DFT results

Formula & Method & Nearest Ir neighbor distance in the transition-state geometry of the most favorable hop [Å] & Δz from the clean surface's topmost atom, at the saddle point of the hop with the lowest activation energy [Å] & q$_{Bader}$ at the saddle point of the easiest hop [e] & abs(μ$_{spin}$) on the adatom (Hirshfeld, easiest-hop saddle) [μ_B] \\
\hline
single carbon atom on the (111) face of iridium & r2SCAN+rVV10 & 1.85 & 1.26 & -0.42 & 0.00 \\